- monolayer boron phosphide on a polar monolayer of α-In2Se3-type Ga2Se3, 2×2 on √3×√3 cells, rotated by 30°, the polar layer strained to fit, the polar layer's dipole away from boron phosphide, which lies on its sixfold side: r²SCAN+rVV10 (remark: not checked against measurements) valence band offset (boron phosphide's edge minus the polar layer's) 0.650 eV, valence band edge of boron phosphide relative to the vacuum below the polar layer -4.200 eV, conduction band offset (boron phosphide's edge minus the polar layer's) 0.874 eV, conduction band edge of boron phosphide relative to the vacuum below the polar layer -2.596 eV